Relaxed structures from a DFT study of randomly placed Ti atoms on Mo sites in Mo (Im-3m); 12.0 per 100 lattice sites

They can include metastable forms, forms that only their symmetry keeps from distorting, and reference structures, such as a clean host or a free molecule. Many lattices were held, and may come from another functional. Learned potentials proposed many of the starting structures, and made any amorphous part.

A periodic cell (176 Mo and 24 Ti atoms), relaxed in PBEsol with the lattice free:
200
Lattice="-3.1203 -6.2392 -12.4777 3.1233 -12.4813 6.2397 -14.0466 -1.5581 4.6797" pbc="T T T"
Mo -4.679 -7.799 -10.943
Mo -6.245 -9.357 -9.352
Mo -3.134 -9.375 -9.365
Mo -6.253 -6.237 -9.356
Mo -3.14 -6.245 -9.355
Ti -1.585 -14.049 -7.815
Mo -7.784 -10.918 -7.798
Mo -4.676 -10.932 -7.795
Mo -1.556 -10.911 -7.806
Mo -14.023 -7.81 -7.799
Mo -10.924 -7.774 -7.802
Mo -7.795 -7.79 -7.803
Mo -4.663 -7.801 -7.817
Ti -1.573 -7.816 -7.82
Mo -4.685 -4.687 -7.801
Mo -6.263 -15.604 -6.24
Mo -3.132 -15.617 -6.221
Ti -12.508 -12.481 -6.243
Mo -9.392 -12.488 -6.248
Mo -6.253 -12.476 -6.231
Mo -3.11 -12.469 -6.225
Mo -12.469 -9.374 -6.242
Ti -9.36 -9.358 -6.245
Mo -6.257 -9.358 -6.235
Mo -3.133 -9.36 -6.237
Mo -15.597 -9.349 -6.235
Mo -12.503 -6.242 -6.236
Mo -9.375 -6.248 -6.241
Mo -6.25 -6.235 -6.242
Mo -3.115 -6.232 -6.215
Mo -7.759 -17.17 -4.665
Mo -4.65 -17.161 -4.684
Mo -1.538 -17.166 -4.676
Mo -1.567 -14.054 -4.694
Mo -10.934 -14.025 -4.665
Mo -7.787 -14.025 -4.673
Mo -4.681 -14.039 -4.696
Mo -14.056 -10.919 -4.687
Mo -10.928 -10.912 -4.652
Mo -7.793 -10.923 -4.675
Mo -4.674 -10.922 -4.685
Mo -1.571 -10.904 -4.677
Mo -14.039 -7.789 -4.674
Mo -10.927 -7.795 -4.683
Mo -7.802 -7.801 -4.671
Mo -4.684 -7.806 -4.696
Mo -1.544 -7.799 -4.697
Mo -7.799 -4.684 -4.686
Mo -4.681 -4.68 -4.691
Mo -1.559 -4.662 -4.689
Mo -14.048 -14.04 -4.649
Mo -15.613 -6.249 -3.154
Mo -9.374 -18.709 -3.123
Mo -6.243 -18.725 -3.128
Mo -12.482 -15.615 -3.122
Ti -9.368 -15.595 -3.127
Mo -6.252 -15.601 -3.119
Mo -3.118 -15.598 -3.112
Mo -0.002 -15.585 -3.107
Mo -12.475 -12.479 -3.146
Mo -9.366 -12.489 -3.104
Mo -6.246 -12.479 -3.127
Mo -3.11 -12.473 -3.108
Ti 0.009 -12.48 -3.115
Mo -12.495 -9.359 -3.113
Mo -9.368 -9.362 -3.135
Mo -6.238 -9.361 -3.112
Mo -0.01 -9.378 -3.108
Mo -3.117 -9.349 -3.126
Mo -12.476 -6.225 -3.125
Mo -9.362 -6.234 -3.11
Mo -6.236 -6.237 -3.124
Ti -3.131 -6.247 -3.105
Mo -6.255 -3.103 -3.117
Mo -3.123 -3.142 -3.127
Mo -4.672 -17.155 -1.565
Mo -14.056 -17.132 -1.556
Mo -1.567 -14.062 -1.562
Mo -7.798 -14.032 -1.551
Mo -4.68 -14.042 -1.572
Mo -14.046 -10.919 -1.556
Mo -10.915 -10.923 -1.553
Mo -7.799 -10.917 -1.557
Mo -4.683 -10.93 -1.568
Mo -1.577 -10.91 -1.563
Ti -14.037 -7.762 -1.567
Mo -10.923 -7.798 -1.575
Mo -7.811 -7.805 -1.56
Mo -4.698 -7.816 -1.565
Mo -1.532 -7.803 -1.559
Mo -14.058 -4.679 -1.554
Mo -10.933 -4.687 -1.553
Mo -7.806 -4.7 -1.566
Mo -4.7 -4.667 -1.568
Mo -1.544 -4.652 -1.557
Ti -1.556 -1.551 -1.559
Mo -7.785 -17.156 -1.549
Mo -10.907 -17.146 -1.536
Ti -14.032 -14.019 -1.52
Mo -10.939 -14.027 -1.547
Ti -12.487 -18.719 -0.028
Mo -12.465 -15.617 0.008
Mo -9.354 -15.6 -0.011
Mo -6.229 -15.596 0.014
Mo -3.11 -15.605 0
Mo -0.002 -15.582 0.003
Mo -9.357 -12.48 0.015
Mo -6.249 -12.476 -0.009
Mo -3.116 -12.481 0.022
Ti 0.002 -12.482 -0.02
Mo -12.464 -12.446 -0.013
Ti -12.458 -9.351 0.034
Mo -9.361 -9.359 -0.004
Mo -6.237 -9.358 0.011
Mo -3.122 -9.35 -0.011
Mo 0.005 -9.379 0.007
Mo -12.472 -6.228 0.009
Mo -9.362 -6.236 0.022
Mo -6.234 -6.239 0.006
Ti -3.125 -6.244 -0.017
Mo -0.029 -6.245 -0.004
Mo -9.362 -3.099 -0.006
Mo -6.25 -3.122 -0.001
Mo -3.135 -3.137 0.006
Mo -0.005 -3.139 0.004
Mo -0.011 -0.014 0.001
Mo -4.686 -14.036 1.544
Mo -4.681 -10.914 1.544
Mo -14.079 -7.783 1.545
Mo -7.798 -7.82 1.541
Mo -7.807 -4.667 1.535
Mo -7.814 -17.165 1.562
Mo -10.927 -17.146 1.578
Mo -1.551 -14.05 1.564
Mo -10.936 -14.047 1.563
Mo -7.817 -14.033 1.563
Mo 1.579 -14.037 1.586
Mo -10.899 -10.943 1.58
Mo -7.791 -10.924 1.556
Mo -1.555 -10.909 1.557
Mo 1.568 -10.923 1.579
Mo -10.913 -7.783 1.553
Mo -4.682 -7.808 1.563
Mo -1.552 -7.802 1.576
Mo -14.041 -4.675 1.559
Mo -10.933 -4.67 1.556
Mo -4.672 -4.667 1.557
Mo -1.54 -4.682 1.57
Mo -7.796 -1.565 1.574
Mo -4.683 -1.555 1.559
Mo -12.464 -15.614 3.136
Mo -9.346 -15.594 3.118
Ti -6.243 -15.607 3.124
Mo -12.475 -12.46 3.115
Mo -9.345 -12.483 3.126
Mo -6.221 -12.487 3.132
Ti -3.117 -12.479 3.128
Mo -0.012 -12.482 3.101
Mo -3.13 -9.386 3.109
Mo -0.014 -9.373 3.107
Ti -12.491 -9.334 3.095
Mo -9.365 -9.341 3.121
Mo -6.241 -9.342 3.14
Mo -12.457 -6.246 3.124
Ti -9.346 -6.238 3.14
Ti -6.262 -6.24 3.117
Mo -3.151 -6.245 3.108
Mo -0.008 -6.234 3.1
Mo -12.493 -3.107 3.117
Mo -9.367 -3.129 3.125
Mo -6.246 -3.137 3.126
Mo -4.67 -14.054 4.69
Mo -10.943 -14.031 4.672
Mo -7.816 -14.047 4.683
Mo -1.532 -14.037 4.69
Ti -10.912 -10.94 4.693
Mo -7.834 -10.93 4.661
Mo -4.678 -10.917 4.665
Mo -1.546 -10.9 4.681
Mo 1.585 -10.919 4.688
Mo -10.943 -7.824 4.694
Mo -7.792 -7.824 4.684
Mo -4.653 -7.799 4.685
Ti -1.549 -7.797 4.681
Mo -10.951 -4.668 4.668
Mo -7.805 -4.649 4.688
Mo -9.353 -15.599 6.239
Ti -6.24 -12.471 6.244
Mo -3.14 -12.486 6.226
Mo -0.015 -12.485 6.244
Mo -12.478 -9.351 6.239
Mo -9.339 -9.347 6.244
Mo -12.48 -6.237 6.234
Mo -9.342 -12.485 6.271
Ti -6.245 -9.382 6.255
Mo -7.796 -14.058 7.805
Mo -10.926 -14.042 7.786
Mo -10.944 -10.925 7.772
Mo -7.824 -10.925 7.806
Ti -9.361 -12.48 9.375

A periodic cell (176 Mo and 24 Ti atoms), relaxed in PBEsol with the lattice free:
200
Lattice="0.0033 -6.2476 -12.4938 -12.4941 -6.2405 3.1233 -6.2352 12.4655 -6.2305" pbc="T T T"
Ti -7.798 4.674 -17.168
Mo -12.489 -0.018 -15.584
Mo -6.243 -0.026 -15.599
Mo -3.118 -0.005 -15.604
Mo -12.489 3.091 -15.612
Mo -9.364 3.103 -15.585
Mo -6.224 3.097 -15.603
Mo -6.226 6.226 -15.587
Mo -10.918 -1.584 -14.053
Mo -7.798 4.66 -14.069
Mo -17.187 -1.573 -14.047
Mo -14.041 -1.573 -14.048
Mo -7.802 -1.567 -14.044
Mo -4.675 -1.561 -14.043
Mo -17.168 1.541 -14.028
Mo -14.035 1.535 -14.034
Mo -10.921 1.54 -14.047
Mo -7.797 1.53 -14.043
Mo -4.683 1.546 -14.041
Mo -10.926 4.679 -14.044
Mo -9.339 -6.255 -12.482
Mo -12.485 -6.233 -12.477
Ti -15.609 -3.135 -12.488
Mo -12.502 -3.129 -12.486
Mo -9.37 -3.135 -12.473
Mo -6.241 -3.146 -12.501
Mo -3.112 -3.132 -12.502
Mo -15.599 -0.033 -12.484
Mo -12.478 -0.022 -12.477
Mo -9.351 -0.01 -12.486
Mo -6.236 -0.011 -12.488
Mo -3.131 -0.032 -12.495
Mo -15.601 3.1 -12.488
Mo -12.471 3.095 -12.493
Ti -9.366 3.096 -12.48
Mo -6.262 3.12 -12.473
Mo -9.347 6.197 -12.465
Ti -6.233 6.222 -12.482
Mo -7.823 -4.696 -10.951
Mo -14.061 -7.817 -10.92
Mo -10.95 -7.798 -10.931
Mo -7.788 -7.815 -10.912
Mo -4.655 -7.817 -10.927
Mo -14.044 -4.702 -10.91
Mo -10.937 -4.689 -10.929
Mo -4.669 -4.695 -10.916
Mo -1.555 -4.696 -10.937
Mo -17.16 -1.574 -10.917
Mo -14.036 -1.569 -10.907
Mo -10.927 -1.576 -10.929
Mo -7.807 -1.553 -10.949
Mo -4.675 -1.558 -10.928
Mo -1.559 -1.562 -10.914
Mo -14.039 1.549 -10.918
Mo -10.929 1.532 -10.906
Mo -7.793 1.548 -10.912
Mo -4.667 1.546 -10.925
Mo -17.154 1.551 -10.917
Mo -14.048 4.661 -10.905
Mo -10.93 4.662 -10.902
Mo -7.799 4.666 -10.918
Mo -4.657 4.66 -10.91
Mo -7.806 7.793 -10.911
Mo -12.477 -9.366 -9.36
Ti -9.364 -9.363 -9.377
Mo -12.492 -6.261 -9.373
Mo -6.253 -6.252 -9.389
Mo -3.12 -6.253 -9.371
Mo -9.37 -6.245 -9.36
Mo -15.624 -3.143 -9.382
Mo -12.451 -3.136 -9.371
Ti -9.338 -3.134 -9.367
Ti -6.285 -3.124 -9.407
Mo -3.115 -3.143 -9.402
Mo -15.624 -0.014 -9.362
Mo -12.484 -0.015 -9.367
Mo -9.366 -0.03 -9.363
Mo -6.251 -0.007 -9.371
Mo -3.11 0.001 -9.376
Mo -18.711 3.084 -9.351
Mo -15.607 3.098 -9.361
Mo -12.48 3.086 -9.377
Mo -9.348 3.097 -9.377
Mo -6.243 3.114 -9.352
Mo -12.482 6.24 -9.373
Mo -6.233 6.223 -9.372
Mo -6.257 9.343 -9.355
Mo -3.138 3.119 -9.344
Mo -9.352 6.233 -9.344
Mo -10.929 -7.804 -7.799
Mo -7.801 -7.813 -7.79
Ti -14.053 -4.682 -7.793
Mo -10.938 -4.691 -7.793
Mo -7.795 -4.707 -7.8
Ti -4.669 -4.686 -7.794
Mo -1.57 -4.665 -7.812
Ti -14.046 -1.585 -7.797
Mo -10.943 -1.57 -7.8
Mo -7.79 -1.554 -7.791
Ti -4.617 -1.577 -7.818
Ti -1.558 -1.562 -7.805
Mo -17.169 1.549 -7.792
Mo -14.036 1.54 -7.796
Mo -10.913 1.552 -7.787
Mo -7.805 1.574 -7.804
Mo -4.67 1.56 -7.818
Ti -14.034 4.645 -7.799
Ti -10.95 4.643 -7.794
Mo -17.15 4.661 -7.795
Mo -7.803 4.671 -7.806
Mo -4.677 4.674 -7.797
Mo -10.901 7.771 -7.796
Mo -7.772 7.797 -7.798
Mo -12.48 -9.368 -6.25
Mo -6.254 -6.259 -6.255
Mo -9.377 -3.133 -6.251
Mo -9.353 -0.008 -6.258
Ti -6.237 0.036 -6.257
Mo -12.451 -6.247 -6.244
Mo -9.35 -6.245 -6.245
Mo -12.484 -3.128 -6.22
Mo -6.245 -3.113 -6.235
Mo -3.096 -3.133 -6.219
Mo -15.601 -0.007 -6.227
Mo -12.468 -0.025 -6.236
Mo -3.125 0.019 -6.215
Mo -15.633 3.103 -6.23
Mo -12.503 3.073 -6.226
Mo -9.345 3.103 -6.238
Mo -6.227 3.112 -6.229
Mo -3.114 3.122 -6.233
Mo -15.612 6.234 -6.233
Mo -6.244 6.234 -6.232
Mo -12.485 6.254 -6.218
Ti -9.324 6.256 -6.233
Mo -9.367 9.34 -6.234
Mo -6.228 9.349 -6.242
Mo -10.94 -7.803 -4.685
Mo -14.039 -4.693 -4.681
Mo -10.923 -4.694 -4.683
Mo -7.796 -4.699 -4.696
Mo -4.675 -4.689 -4.705
Mo -14.052 -1.572 -4.689
Mo -10.922 -1.569 -4.674
Ti -7.82 -1.558 -4.701
Mo -4.683 -1.568 -4.698
Mo -1.557 -1.567 -4.697
Mo -17.156 1.546 -4.675
Mo -14.043 1.545 -4.675
Mo -7.828 1.543 -4.681
Mo -1.571 1.548 -4.679
Mo -10.939 1.556 -4.678
Mo -4.673 1.565 -4.685
Mo -17.165 4.653 -4.676
Mo -14.038 4.659 -4.689
Ti -10.94 4.651 -4.667
Mo -7.809 4.679 -4.672
Mo -4.669 4.683 -4.681
Mo -14.03 7.759 -4.658
Mo -10.924 7.78 -4.667
Mo -7.793 7.824 -4.666
Mo -4.678 7.791 -4.684
Mo -12.487 -6.245 -3.109
Mo -9.373 -6.24 -3.129
Ti -9.356 -3.161 -3.094
Mo -12.491 -3.127 -3.116
Ti -6.235 -3.139 -3.097
Mo -3.145 -3.116 -3.117
Mo -15.622 -0.014 -3.107
Mo -12.516 0 -3.118
Mo -9.381 -0.012 -3.121
Mo -6.238 -0.002 -3.111
Mo -3.109 -0.011 -3.116
Mo -15.605 3.105 -3.102
Mo -12.487 3.104 -3.101
Mo -9.344 3.104 -3.105
Ti -6.249 3.126 -3.123
Mo -3.148 3.104 -3.12
Mo -15.603 6.235 -3.114
Mo -9.363 6.233 -3.118
Mo -10.96 -4.694 -1.557
Mo -14.047 -1.576 -1.553
Mo -4.672 -1.565 -1.557
Mo -1.557 -1.552 -1.557
Ti -10.972 -1.538 -1.553
Mo -7.819 -1.549 -1.567
Mo -14.041 1.55 -1.56
Mo -10.923 1.54 -1.56
Mo -7.822 1.57 -1.57
Mo -4.674 1.56 -1.561
Mo -1.562 1.563 -1.568
Mo -7.802 -4.736 -1.543
Mo -12.489 -6.245 0.002
Mo -12.499 -3.123 0.016
Ti -9.358 -3.134 0.022
Mo -6.261 -3.091 -0.013
Ti -6.253 -0.006 0.005
Mo -3.154 0.009 -0.01
Mo -10.944 -4.705 1.572
Mo -12.493 -6.229 3.117

A periodic cell (176 Mo and 24 Ti atoms), relaxed in PBEsol with the lattice free:
200
Lattice="0.0023 12.482 6.2435 0.0019 6.2367 -12.4782 -15.6146 -0.0033 0.0008" pbc="T T T"
Mo -3.113 6.235 -12.462
Ti -7.836 7.744 -10.932
Ti -14.074 7.806 -10.906
Mo -10.93 7.788 -10.904
Mo -4.678 7.785 -10.923
Mo -1.558 7.803 -10.924
Mo -12.501 6.234 -9.368
Mo -9.373 6.223 -9.36
Mo -6.233 6.229 -9.351
Mo -3.122 6.235 -9.355
Mo -0.017 6.239 -9.361
Mo -3.127 9.345 -9.369
Mo -12.499 9.364 -9.357
Mo -9.359 9.37 -9.359
Ti -6.238 9.351 -9.372
Mo -6.249 12.471 -9.356
Mo -0.01 9.373 -9.349
Mo -14.049 4.684 -7.802
Mo -10.93 4.681 -7.812
Mo -7.801 4.665 -7.799
Mo -4.684 4.689 -7.806
Mo -1.563 4.684 -7.808
Mo -14.034 7.791 -7.808
Ti -10.932 7.785 -7.796
Mo -7.828 7.786 -7.808
Mo -4.677 7.808 -7.79
Mo -1.552 7.803 -7.796
Mo -14.063 10.893 -7.807
Mo -10.931 10.871 -7.817
Mo -7.783 10.932 -7.777
Ti -4.65 10.926 -7.773
Mo -1.565 10.925 -7.798
Mo -14.06 14.025 -7.784
Mo -10.906 14.033 -7.784
Ti -7.784 14.049 -7.787
Mo -4.684 14.035 -7.79
Ti -1.555 14.01 -7.786
Ti -12.489 12.449 -6.275
Mo -9.376 12.468 -6.258
Mo -12.482 15.606 -6.256
Ti -15.612 3.121 -6.232
Mo -12.508 3.118 -6.227
Mo -9.363 3.119 -6.225
Mo -6.24 3.136 -6.243
Mo -3.1 3.119 -6.245
Mo -12.49 6.238 -6.231
Mo -9.353 6.235 -6.23
Mo -6.244 6.242 -6.24
Mo -3.133 6.238 -6.242
Mo 0.003 6.226 -6.248
Mo -6.247 9.347 -6.243
Mo -15.598 9.352 -6.242
Mo -12.484 9.369 -6.23
Mo -9.359 9.355 -6.227
Mo -3.113 9.362 -6.236
Mo -15.595 12.459 -6.234
Mo -6.24 12.47 -6.212
Mo -3.114 12.489 -6.209
Mo -9.355 15.604 -6.235
Mo -6.223 15.593 -6.214
Ti -3.114 15.597 -6.191
Mo -0.004 15.6 -6.24
Mo -14.031 4.684 -4.679
Mo -10.918 4.67 -4.679
Mo -7.81 4.691 -4.692
Mo -4.695 4.662 -4.692
Mo -1.553 4.689 -4.682
Mo -14.062 7.801 -4.68
Mo -10.928 7.797 -4.696
Mo -7.803 7.805 -4.679
Mo -4.679 7.804 -4.669
Ti -1.549 7.818 -4.701
Mo -14.057 10.923 -4.678
Mo -10.913 10.92 -4.682
Mo -7.796 10.915 -4.66
Mo -4.682 10.925 -4.694
Mo -1.564 10.905 -4.671
Mo -7.81 14.033 -4.698
Mo -4.683 14.03 -4.653
Mo -1.537 14.025 -4.676
Ti -14.046 14.051 -4.663
Mo -14.05 17.149 -4.667
Mo -10.922 17.128 -4.684
Mo -7.81 17.155 -4.665
Mo -4.695 17.153 -4.671
Mo -1.558 17.167 -4.662
Ti -10.93 14.043 -4.641
Mo -15.611 3.103 -3.127
Mo -12.492 3.116 -3.119
Mo -9.38 3.114 -3.117
Mo -6.255 3.109 -3.103
Mo -3.117 3.136 -3.113
Mo -12.495 6.23 -3.114
Mo -9.367 6.23 -3.108
Mo -6.244 6.235 -3.129
Ti -3.127 6.206 -3.121
Mo -0.009 6.238 -3.111
Mo -12.484 9.338 -3.116
Mo -15.592 9.367 -3.119
Mo -9.377 9.351 -3.118
Mo -6.262 9.369 -3.12
Mo -3.118 9.361 -3.097
Mo -12.502 12.449 -3.112
Mo -9.335 12.464 -3.115
Mo -6.219 12.484 -3.11
Mo -3.119 12.489 -3.102
Mo -0.02 12.48 -3.104
Mo -12.494 15.616 -3.106
Mo -9.344 15.609 -3.112
Mo -6.236 15.593 -3.107
Mo -3.122 15.604 -3.121
Mo -0.003 15.608 -3.09
Mo -4.679 1.55 -1.583
Mo -14.068 1.57 -1.554
Mo -10.935 1.558 -1.571
Mo -7.822 1.552 -1.556
Mo -1.564 1.557 -1.556
Mo -14.053 4.69 -1.559
Mo -10.933 4.671 -1.558
Mo -7.818 4.682 -1.583
Mo -4.686 4.689 -1.554
Mo -14.045 7.8 -1.565
Mo -10.926 7.799 -1.565
Mo -7.799 7.8 -1.553
Ti -4.719 7.801 -1.55
Mo -1.562 7.8 -1.57
Mo -14.052 10.911 -1.565
Mo -10.932 10.933 -1.554
Mo -7.809 10.92 -1.56
Mo -4.683 10.921 -1.57
Mo -1.549 10.936 -1.561
Mo -14.033 14.037 -1.57
Ti -10.92 14.048 -1.565
Mo -7.808 14.033 -1.57
Mo -1.562 14.037 -1.551
Mo -1.553 4.656 -1.545
Mo -4.681 14.049 -1.541
Mo -15.609 0.001 -0.011
Mo -6.255 0.017 -0.02
Mo -12.488 3.115 -0.006
Mo -9.356 3.112 -0.016
Ti -6.235 3.141 0.001
Mo -3.144 3.118 -0.003
Mo -0.023 3.136 -0.005
Mo -12.5 6.241 0.005
Mo -9.372 6.233 0.016
Mo -6.251 6.23 0.006
Mo -3.12 6.249 0.005
Mo -0.001 6.248 0.002
Mo -12.485 9.351 -0.003
Mo -9.362 9.359 0.003
Mo -6.242 9.357 0.016
Ti -3.119 9.373 0.03
Mo -0.013 9.366 0.013
Mo -15.61 12.494 0.007
Mo -12.495 12.47 0.021
Mo -9.367 12.472 0.013
Mo -6.246 12.48 -0.001
Mo -3.108 12.462 0.003
Mo -10.951 4.674 1.545
Mo -7.822 4.675 1.544
Mo -14.043 7.793 1.548
Mo -14.029 10.923 1.545
Mo -10.927 14.033 1.548
Ti -4.668 14.058 1.542
Mo -14.062 4.672 1.561
Mo -4.66 4.704 1.586
Mo -1.558 4.681 1.563
Mo -10.929 7.802 1.551
Mo -7.793 7.813 1.573
Mo -4.69 7.802 1.562
Mo -1.564 7.792 1.585
Mo -10.925 10.916 1.567
Mo -7.822 10.918 1.552
Mo -4.684 10.93 1.586
Mo -1.545 10.932 1.563
Mo -14.049 14.036 1.568
Mo -1.576 14.036 1.579
Mo -7.8 14.052 1.55
Mo -15.6 6.249 3.109
Mo -12.474 6.244 3.122
Ti -9.376 6.227 3.096
Mo -3.115 6.236 3.12
Ti -15.581 9.37 3.117
Mo -12.501 9.361 3.111
Mo -9.387 9.353 3.12
Mo -6.246 9.374 3.126
Mo -3.101 9.362 3.125
Mo -12.493 12.482 3.136
Mo -9.364 12.482 3.126
Ti -6.279 12.483 3.104
Mo -3.126 12.497 3.132
Mo -0.005 12.463 3.119
Mo -14.042 10.922 4.678
Mo -10.917 10.917 4.676
Mo -7.805 10.894 4.692
Ti -4.694 10.922 4.7
Mo -1.566 10.923 4.693
Ti -12.489 12.465 6.225
Mo -9.399 12.471 6.237
